| crystal | space group | functional | remark | net magnetization [μ_B/atom] |
|---|---|---|---|---|
| orthorhombic Cd₂Sc | #63 | DFT-r2SCAN | the magnetic order is undecided | 0.00 |
| cubic Au₇Rh | #225 | r²SCAN+rVV10 | - | 0.00 |
| Sr2La2CoFeO8 | Pm | r²SCAN+U | - | 0.00 |
| hexagonal BiAgBa | #194 | DFT-r2SCAN | - | 0.00 |
| orthorhombic calcium metastannate | - | r²SCAN+U | - | 0.00 |
| hexagonal calcium monophosphide | #189 | DFT-r2SCAN | - | 0.00 |
| monoclinic CuLa₂Te₄ | #4 | DFT-r2SCAN | - | 0.00 |
| Rb3InSb2 | Ibam | r²SCAN+rVV10 | - | 0.00 |
| monoclinic V₂TiO₄ | #12 | r²SCAN+U | - | 0.00 |
| orthorhombic Sn₁₅HfO₃₂ | #69 | r²SCANh | - | 0.00 |
| tetragonal Ca₂Rb₃F₇ | #136 | DFT-r2SCAN | - | 0.00 |
| orthorhombic lanthanum rhodium oxide | #63 | DFT-r2SCAN | - | 0.00 |
| δ-tantalum oxide nitride | - | DFT-r2SCAN | - | 0.00 |
| orthorhombic PbFeO₄B | #62 | r²SCAN+rVV10 | - | 0.00 |
| cubic In₃₁GeN₃₂ | #221 | DFT-r2SCAN | - | 0.00 |
| triclinic RhAg₃La₂Ca₃F₁₈ | #1 | PBE0 | - | 0.00 |
| orthorhombic LuSmO₃ | #62 | DFT-r2SCAN | 4f moments left out | 0.00 |
| tetragonal Ni₂CoSc₆ | #140 | DFT-r2SCAN | - | 0.00 |
| tetragonal LuGa₃N₂₀O₅₆ | #82 | HSE06+D3 | - | 0.00 |
| trigonal Ta₂Sr₄O₉ | #165 | r²SCAN+rVV10 | - | 0.00 |
| CuAu-type copper thiogallate | - | DFT-r2SCAN | - | 0.00 |
| triclinic AlAgSi₃O₈ | #2 | DFT-r2SCAN | - | 0.00 |
| monoclinic Fe₁₅ReP₆₄ | #5 | DFT-r2SCAN | the magnetic order is undecided | 0.00 |
| orthorhombic LuLaSe₃ | #63 | r²SCAN+rVV10 | - | 0.00 |
| tetragonal ordered Sr₁.₈₇₅Ca₀.₁₂₅YTaO₆ | #82 | DFT-r2SCAN | - | 0.00 |
| monoclinic AuCdCuSiSe₂S₂ | #4 | DFT-r2SCAN | - | 0.00 |
| Hf15RhC8N8 | P1 | DFT-r2SCAN | - | 0.00 |
| Ni2ZrIn | P63/mmc | DFT-r2SCAN | - | 0.00 |
| triclinic Zr₅CrBa₂₄O₃₆ | #2 | DFT-r2SCAN | the magnetic order is undecided | 0.03 |
| monoclinic GaSr₁₁Ba₂₄O₃₆ | #6 | r²SCAN0 | the magnetic order is undecided | 0.01 |
| hexagonal Y₃GeN₂ | #194 | r²SCAN+rVV10 | - | 0.00 |
| triclinic Zn₇PdGe₈As₁₂P₄ | #1 | DFT-r2SCAN | - | 0.00 |